{"compound": "Au₂PtTi", "space_group": "P4/mmm, tetragonal", "method": "PET-OMat-S (machine-learned potential)", "second-order elastic constant C44 [GPa]": 51.60, "Hill-averaged Poisson ratio": 0.403, "v_L (polycrystal) [km/s]": 3.680, "transverse elastic wave velocity in the polycrystal [km/s]": 1.484, "Debye temperature from elastic constants [K]": 195.8}
{"compound": "Ag₂MgS₄Sb", "space_group": "I-42m, tetragonal", "method": "PET-OMat-S (machine-learned potential)", "second-order elastic constant C44 [GPa]": 11.77, "Hill-averaged Poisson ratio": 0.410, "v_L (polycrystal) [km/s]": 3.906, "transverse elastic wave velocity in the polycrystal [km/s]": 1.524, "Debye temperature from elastic constants [K]": 175.8}
{"compound": "Sr2Ir3Rh", "space_group": "R-3m", "method": "PET-OMat-S (machine-learned potential)", "second-order elastic constant C44 [GPa]": 49.51, "Hill-averaged Poisson ratio": 0.354, "v_L (polycrystal) [km/s]": 3.959, "transverse elastic wave velocity in the polycrystal [km/s]": 1.883, "Debye temperature from elastic constants [K]": 234.6}
{"compound": "MoTa₄", "space_group": "R-3m, rhombohedral", "method": "MACE-MPA-0 (machine-learned potential)", "second-order elastic constant C44 [GPa]": 64.12, "Hill-averaged Poisson ratio": 0.386, "v_L (polycrystal) [km/s]": 4.390, "transverse elastic wave velocity in the polycrystal [km/s]": 1.889, "Debye temperature from elastic constants [K]": 244.1}
{"compound": "GaLiS₂", "space_group": "P-4m2, tetragonal", "method": "PET-MAD-S 1.6+D3(BJ) (machine-learned potential)", "second-order elastic constant C44 [GPa]": 26.65, "Hill-averaged Poisson ratio": 0.296, "v_L (polycrystal) [km/s]": 5.277, "transverse elastic wave velocity in the polycrystal [km/s]": 2.839, "Debye temperature from elastic constants [K]": 351.4}
{"compound": "AlAs₅B₂Ga₂", "space_group": "R3m, rhombohedral", "method": "PBEsol", "second-order elastic constant C44 [GPa]": 45.85, "Hill-averaged Poisson ratio": 0.241, "empirically predicted hardness H_V [GPa]": 8.161, "v_L (polycrystal) [km/s]": 5.660, "transverse elastic wave velocity in the polycrystal [km/s]": 3.307, "Debye temperature from elastic constants [K]": 409.9}
{"compound": "AsLiRu", "space_group": "P-62m, hexagonal", "method": "MACE-MPA-0 (machine-learned potential)", "second-order elastic constant C44 [GPa]": 45.65, "Hill-averaged Poisson ratio": 0.323, "v_L (polycrystal) [km/s]": 4.605, "transverse elastic wave velocity in the polycrystal [km/s]": 2.354, "Debye temperature from elastic constants [K]": 325.5}
{"compound": "Al₃IrNiPt", "space_group": "P4mm, tetragonal", "method": "MACE-MPA-0 (machine-learned potential)", "second-order elastic constant C44 [GPa]": 98.70, "Hill-averaged Poisson ratio": 0.373, "v_L (polycrystal) [km/s]": 5.106, "transverse elastic wave velocity in the polycrystal [km/s]": 2.295, "Debye temperature from elastic constants [K]": 324.4}